[HSE06 hybrid DFT] hexagonal La2O3, germanium replacing lanthanum next to hafnium replacing lanthanum (remark: the host may rearrange around Ge_La–Hf_La(0)): metastable donor level (+/0) above Ev = 2.57 eV, metastable donor level (+/0) below Ec = 2.73 eV, metastable acceptor level (0/-) above Ev = 4.47 eV, metastable acceptor level (0/-) below Ec = 0.83 eV